Relaxed structures from a DFT study of N on S's site next to a vacancy of S in WS2 (P63/mmc); 2H polytype, at the measured lattice

They can include metastable forms, forms that only their symmetry keeps from distorting, and reference structures, such as a clean host or a free molecule. Many lattices were held, and may come from another functional. Learned potentials proposed many of the starting structures, and made any amorphous part.

A supercell with the defect (1 N, 46 S and 24 W atoms, charge +1), relaxed in r2SCAN:
71
Lattice="-9.459 5.4612 0 -9.459 -5.4612 0 3.153 0 12.323" pbc="T T T"
S -7.88 -4.554 1.513
S -12.607 -1.826 1.519
S -9.456 -1.825 1.518
S -6.302 -1.824 1.518
S -3.144 -1.823 1.519
S -14.184 0.906 1.517
S -11.032 0.906 1.518
S -7.879 0.905 1.518
S -4.724 0.905 1.517
S -1.573 0.9 1.518
S -9.462 3.637 1.515
S -6.301 3.635 1.514
W -9.455 -3.648 3.081
W -6.303 -3.647 3.08
W -14.185 -0.916 3.081
W -11.031 -0.916 3.083
W -7.878 -0.916 3.082
W -4.724 -0.917 3.082
W -1.571 -0.916 3.088
W -12.607 1.816 3.082
W -9.454 1.817 3.082
W -6.301 1.816 3.08
W -3.147 1.814 3.083
W -7.879 4.545 3.073
S -7.879 -4.562 4.643
S -12.609 -1.825 4.646
S -9.455 -1.826 4.646
S -6.303 -1.826 4.645
S -3.15 -1.826 4.649
S -14.187 0.905 4.644
S -11.031 0.907 4.646
S -7.878 0.907 4.645
S -4.726 0.906 4.645
S -1.571 0.907 4.647
S -9.448 3.639 4.646
S -6.307 3.639 4.643
S -9.436 -3.659 7.673
S -6.331 -3.66 7.672
S -14.219 -0.918 7.678
S -11.035 -0.906 7.669
S -7.883 -0.888 7.69
S -4.732 -0.907 7.668
S -1.547 -0.918 7.678
S -12.635 1.811 7.687
S -3.131 1.81 7.686
S -9.456 1.857 7.674
S -6.311 1.857 7.675
W -7.884 -4.526 9.245
W -12.607 -1.813 9.237
W -9.47 -1.817 9.237
W -6.299 -1.818 9.237
W -3.161 -1.812 9.237
W -11.035 0.909 9.238
W -4.732 0.908 9.237
W -7.885 0.953 9.243
W -14.222 0.898 9.251
W -1.547 0.897 9.253
W -9.472 3.638 9.25
W -6.295 3.638 9.251
N -7.883 4.558 9.874
S -9.425 -3.651 10.822
S -6.342 -3.651 10.822
S -14.217 -0.932 10.819
S -11.037 -0.907 10.812
S -7.883 -0.89 10.793
S -4.73 -0.907 10.812
S -1.549 -0.932 10.82
S -12.623 1.817 10.795
S -3.144 1.817 10.795
S -9.465 1.861 10.819
S -6.3 1.86 10.817

A supercell with the defect (1 N, 46 S and 24 W atoms, charge +1), relaxed in HSE06:
71
Lattice="-9.459 5.4612 0 -9.459 -5.4612 0 3.153 0 12.323" pbc="T T T"
S -7.88 -4.554 1.528
S -12.607 -1.826 1.533
S -9.456 -1.825 1.532
S -6.302 -1.825 1.532
S -3.145 -1.823 1.533
S -14.184 0.906 1.532
S -11.032 0.906 1.532
S -7.879 0.905 1.532
S -4.724 0.904 1.531
S -1.573 0.9 1.533
S -9.461 3.637 1.53
S -6.3 3.635 1.529
W -9.455 -3.647 3.083
W -6.303 -3.647 3.082
W -14.185 -0.916 3.083
W -11.031 -0.915 3.085
W -7.878 -0.916 3.084
W -4.724 -0.916 3.084
W -1.571 -0.916 3.089
W -12.607 1.816 3.084
W -9.454 1.817 3.084
W -6.301 1.815 3.083
W -3.147 1.814 3.085
W -7.879 4.545 3.076
S -7.878 -4.561 4.633
S -12.609 -1.825 4.636
S -9.455 -1.826 4.636
S -6.303 -1.826 4.635
S -3.15 -1.826 4.638
S -14.186 0.905 4.634
S -11.031 0.906 4.636
S -7.878 0.906 4.635
S -4.725 0.906 4.635
S -1.571 0.906 4.637
S -9.448 3.638 4.636
S -6.306 3.638 4.634
S -9.438 -3.652 7.684
S -6.33 -3.653 7.683
S -14.214 -0.92 7.689
S -11.036 -0.906 7.679
S -7.884 -0.884 7.702
S -4.732 -0.907 7.679
S -1.553 -0.919 7.689
S -12.637 1.809 7.699
S -3.128 1.809 7.698
S -9.461 1.853 7.685
S -6.306 1.853 7.686
W -7.884 -4.523 9.243
W -12.604 -1.815 9.237
W -9.47 -1.814 9.238
W -6.299 -1.815 9.237
W -3.164 -1.813 9.237
W -11.038 0.907 9.238
W -4.729 0.907 9.237
W -7.885 0.956 9.243
W -9.475 3.636 9.247
W -6.292 3.636 9.248
W -14.224 0.897 9.251
W -1.545 0.896 9.253
N -7.883 4.558 9.837
S -9.422 -3.646 10.809
S -6.345 -3.646 10.809
S -14.214 -0.936 10.806
S -11.037 -0.907 10.801
S -7.883 -0.887 10.781
S -4.73 -0.906 10.801
S -1.552 -0.937 10.806
S -12.627 1.815 10.783
S -3.141 1.815 10.783
S -9.471 1.861 10.806
S -6.295 1.86 10.804

A supercell with the defect (1 N, 46 S and 24 W atoms, charge +1), relaxed in PBEsol:
71
Lattice="-9.459 5.4612 0 -9.459 -5.4612 0 3.153 0 12.323" pbc="T T T"
S -7.88 -4.556 1.511
S -12.606 -1.828 1.518
S -9.455 -1.826 1.517
S -6.301 -1.826 1.516
S -3.145 -1.826 1.521
S -14.182 0.904 1.516
S -11.031 0.904 1.518
S -7.878 0.903 1.516
S -4.722 0.902 1.516
S -1.573 0.9 1.52
S -9.46 3.634 1.515
S -6.299 3.633 1.511
W -9.453 -3.649 3.08
W -6.301 -3.649 3.078
W -14.183 -0.918 3.079
W -11.03 -0.918 3.083
W -7.877 -0.918 3.082
W -4.723 -0.919 3.083
W -1.57 -0.918 3.088
W -12.606 1.813 3.083
W -9.453 1.814 3.081
W -6.3 1.813 3.078
W -3.146 1.812 3.084
W -7.877 4.543 3.072
S -7.877 -4.562 4.641
S -12.609 -1.826 4.647
S -9.454 -1.828 4.646
S -6.302 -1.829 4.645
S -3.149 -1.828 4.65
S -14.187 0.902 4.644
S -11.03 0.904 4.647
S -7.876 0.905 4.645
S -4.726 0.904 4.646
S -1.569 0.905 4.648
S -9.448 3.636 4.645
S -6.304 3.636 4.641
S -9.441 -3.652 7.675
S -6.329 -3.654 7.673
S -14.215 -0.915 7.68
S -11.036 -0.904 7.667
S -7.885 -0.886 7.689
S -4.733 -0.905 7.667
S -1.554 -0.915 7.68
S -12.636 1.812 7.686
S -3.131 1.812 7.684
S -9.459 1.855 7.676
S -6.31 1.855 7.677
W -7.885 -4.533 9.243
W -12.607 -1.811 9.237
W -9.471 -1.813 9.237
W -6.3 -1.815 9.237
W -3.163 -1.81 9.236
W -11.037 0.911 9.238
W -4.732 0.91 9.237
W -7.886 0.953 9.244
W -9.465 3.645 9.249
W -6.304 3.645 9.25
W -14.221 0.901 9.253
W -1.55 0.9 9.255
N -7.884 4.561 9.907
S -9.427 -3.645 10.82
S -6.342 -3.645 10.82
S -14.214 -0.931 10.817
S -11.038 -0.905 10.813
S -7.884 -0.89 10.795
S -4.731 -0.905 10.813
S -1.554 -0.932 10.817
S -12.622 1.82 10.797
S -3.148 1.82 10.796
S -9.469 1.861 10.816
S -6.299 1.859 10.814

A supercell with the defect (1 N, 46 S and 24 W atoms, charge +1), relaxed in RPBE:
71
Lattice="-9.459 5.4612 0 -9.459 -5.4612 0 3.153 0 12.323" pbc="T T T"
S -7.88 -4.557 1.495
S -12.607 -1.828 1.501
S -9.455 -1.828 1.5
S -6.301 -1.827 1.499
S -3.143 -1.825 1.498
S -14.184 0.903 1.5
S -11.031 0.904 1.5
S -7.878 0.903 1.5
S -4.724 0.902 1.498
S -1.572 0.897 1.498
S -9.461 3.635 1.495
S -6.3 3.633 1.496
W -9.454 -3.651 3.079
W -6.302 -3.651 3.079
W -14.185 -0.919 3.08
W -11.03 -0.918 3.081
W -7.877 -0.919 3.08
W -4.723 -0.919 3.08
W -1.57 -0.919 3.085
W -12.607 1.813 3.08
W -9.453 1.815 3.08
W -6.301 1.813 3.079
W -3.146 1.811 3.08
W -7.879 4.542 3.073
S -7.878 -4.565 4.66
S -12.608 -1.828 4.661
S -9.454 -1.829 4.661
S -6.302 -1.829 4.66
S -3.149 -1.828 4.663
S -14.186 0.903 4.66
S -11.031 0.904 4.661
S -7.877 0.904 4.66
S -4.725 0.903 4.66
S -1.57 0.904 4.662
S -9.447 3.637 4.663
S -6.307 3.637 4.661
S -4.732 -0.905 7.65
S -9.436 -3.661 7.657
S -6.333 -3.662 7.656
S -14.224 -0.914 7.662
S -11.036 -0.903 7.65
S -7.884 -0.887 7.671
S -1.544 -0.914 7.662
S -12.634 1.814 7.668
S -3.133 1.814 7.667
S -9.453 1.863 7.658
S -6.315 1.863 7.659
W -7.885 -4.534 9.249
W -12.61 -1.81 9.235
W -9.469 -1.816 9.235
W -6.3 -1.817 9.235
W -3.16 -1.808 9.235
W -11.034 0.913 9.236
W -4.734 0.913 9.235
W -7.885 0.953 9.243
W -14.22 0.902 9.252
W -1.55 0.901 9.253
W -9.464 3.646 9.254
W -6.305 3.646 9.255
N -7.884 4.561 9.943
S -9.428 -3.647 10.838
S -6.34 -3.648 10.838
S -14.216 -0.928 10.834
S -11.038 -0.904 10.825
S -7.884 -0.892 10.808
S -4.73 -0.904 10.825
S -1.552 -0.928 10.835
S -12.62 1.822 10.811
S -3.149 1.822 10.81
S -9.465 1.861 10.834
S -6.302 1.86 10.832
